Computed values

compound  symmetry  case  functional  nearest-neighbour As–O distance, charge state +2 [Å]  As off-site displacement, q = +2 [Å]  nearest-neighbour As–O distance, charge state 0 [Å]  As off-site displacement, q = 0 [Å]
cubic Sc2O3  Ia-3  As on Sc's site, on the 8a site with 6 O neighbours at a mean 2.12 Å  HSE06  1.86  0.00  1.88  0.26